Hg₃Zn₄Se₇ (#146) / HSE / calculated band gap 1.13 eV
Hf₂Se₄I₃Br (#1) / MACE-MPA-0+D3(BJ) (machine-learned potential) / ΔHf -1.12 eV per atom
MnAl (#221), (110) in-plane biaxial strain of +1.6% / r²SCAN / magnetic moment per atom 1.67 μ_B/atom
La2AlTe (Cmcm) / GGA-PBEsol / ΔHf -0.95 eV per atom
Ga3Al4P6As (R3m) / r²SCAN / volumetric mass density 3.301 g/cm³ / average nearest-neighbor distance 2.372 Å / lattice parameter along the a axis 3.887 Å / cell length c 66.65 Å / mean As-site bond distance (CN = 4) 2.421 Å
CuPtNiAl₃ (#99) / vdW-DF3-opt2 / mean density of states in a window of roughly ±0.2 eV centred on EF 0.297 states/eV per atom
MgTlAsCl₆ (#149), keeping the MgTlSbCl₆ lattice / RS-DDH / calculated band gap 5.18 eV
Nb₂IrPt₅ (#139), under uniaxial strain of -3% in the [100] direction / HSE / mean density of states in a window of roughly ±0.2 eV centred on EF 0.663 states/eV per atom / energy difference ΔE with respect to the unstrained lattice 16.42 meV/atom / σ (uniaxial, tension positive) -12.60 GPa